Calculated properties

molybdenum in #229, pair of substitutional titanium (replacing molybdenum) and interstitial boron atoms, 108-site supercell, 4.81 Å apart, sharing 1 host neighbour, B beside 6 Mo by DFT (r2SCAN) -> nearest B–Mo separation 1.98 angstrom
Mo3Al in Pm-3n, B trapped at a vacancy of Mo, B next to 11 Mo and 1 Al, one Al atom moved from its own site to a site of Mo by DFT (r2SCAN) -> nearest B–Mo separation 2.64 angstrom, nearest B–Al separation 2.76 angstrom, off-center displacement of B from the vacancy at the nearest ideal Al site 0.07 angstrom